PET-MAD-S 1.6 (machine-learned potential) predicts that a bismuth-for-germanium substitution in GePdPtSi (space group #11) (site fraction 1/8) has a ΔE$_{sub}$ of 1.09 eV.

PET-MAD-S 1.6 (machine-learned potential) gives C$_{5}$Ta$_{3}$V$_{2}$ (space group #71) a lowest q = 0 optical phonon frequency ν$_{opt}$ (minus sign if imaginary) of 79.88 cm^-1.

PET-MAD-S 1.6 (machine-learned potential) gives Pd2Pt4Ge3 (space group Amm2) a compression modulus of 155 GPa.

PBEsol gives the (11-20) surface of SnC (space group P3m1) (3.5 Å film) an ionization potential (IP) of 4.08 eV.

PBEsol predicts that HfO$_{10}$SnW$_{2}$ (space group #6) has a harmonic mean of the directional hole effective masses of 2.142 m_0 and an alloy formation enthalpy from the Pm parent compounds SnWO$_{5}$ and HfWO$_{5}$ of 12.81 meV per atom.

RPBE gives the (0001) surface of corundum-type V2O3 (space group R-3c) (9.6 Å film) an electron work function of 3.13 eV. As measured, V2O3 (R-3c) has a work function of 4.9 eV (average for clean surface).

PBE predicts that a neutral silicon vacancy (site 3 of 6) in Ge$_{2}$Si$_{3}$ (space group #44) (simulation box of 30 atoms) has a calculated energy separation between the highest filled and lowest empty states of 0.000 eV.

PBEsol+D3(BJ) gives AlGa$_{4}$InS$_{3}$Se$_{3}$ (space group #8) (remark: doubtful: it includes the strain energy of another functional's geometry) a ΔH$_{f}$ of -0.62 eV/atom.